Crystal; Space group; System; Method; Volume [Å³/atom]
HfZr3Se12; Cm; +3% uniaxial strain along [010]; SevenNet-0+D3(BJ) (machine-learned potential); 22.5